DFT results

At the DFT-PBEsol level, Fe9SnSi2 (Immm) shows an energy of mixing from Fe3Sn and Fe3Si in the Fm-3m structure of 26.81 meV/atom, a Poisson's ratio (Hill average) of 0.329, a longitudinal speed of sound in a polycrystal of 6.327 km/s, a transverse speed of sound in a polycrystal of 3.191 km/s and an elastic Debye temperature of 474.4 K.